First-principles data

1. In2O3 (P3121), (0001) surface, 9.8 Å film: PBEsol average distance from each atom to its closest neighbor 2.077 Å, slab thickness between the outermost nuclei 9.748 Å, shortest interatomic distance 1.977 Å